Calculated properties

La₄SbP₂Se [P2/m] | DFT-LDA | density of states within about 0.2 eV of the Fermi energy: 0.285 states/eV per atom
ordered HgS₀.₂₅Te₀.₇₅ [P4̄3m], (001) biaxial strain, ε = +0.75% | GAM | atomic volume: 36.7 Å3/atom